{"compound": "CaFePN", "space_group": "P4/nmm", "system": "(100) surface, 5.4 Å film", "method": "vdW-DF-cx", "magnetic moment [μB per atom]": 0.30}